Compound  Theory  Remark  Thermochemical threshold Eth(0 K) [eV]
gas-phase ion-pair formation e⁻ + AlH2(NEtMe2) → AlH(NEtMe2)⁺ + H⁻ + e⁻  r²SCAN-D4//ωB97X-D3(BJ)  not checked against measurements  7.93
gas-phase DEA reaction WCl5 + e⁻ → WCl4 + Cl⁻  B2GP-PLYP-D3(BJ)//ωB97X-D3(BJ)  not checked against measurements  -0.63
gas-phase dissociative electron attachment e⁻ + SiEt(OMe)3 → SiEt(OMe)2⁻ + OCH3  ωB97M-V//ωB97X-D3(BJ)  not checked against measurements  3.99
the gas-phase dissociative electron attachment e⁻ + GeMe3(SiCl3) → GeMe2(SiCl3)⁻ + CH3  PBE0-D3(BJ)//ωB97X-D3(BJ)  not checked against measurements  0.96